Calculated properties

Task: estimate the r²SCAN result for Al at the fcc Cu Σ9 (221)[1-10] symmetric tilt GB (most stable site, one solute atom per 0.77 nm²).
Answer: shortest Al-Cu distance from the solute 2.49 Å, Bader charge of the Al solute 1.70 e and Voronoi volume of the Al solute 12.4 Å³

Task: estimate the r²SCAN result for Al at the coincidence boundary between Cu (111) and Mo (110) (most stable site, one solute atom per 1.11 nm², matched at 10:8 surface cells, rotated by 5.3°, Mo strained by 0.3% and -1.7%) (remark: an idealized interface, with no sites tried inside the Mo).
Answer: shortest Al-Cu distance from the solute 2.50 Å, shortest Al-Mo distance from the solute 2.68 Å, Bader charge of the Al solute 1.57 e and Voronoi volume of the Al solute 12.7 Å³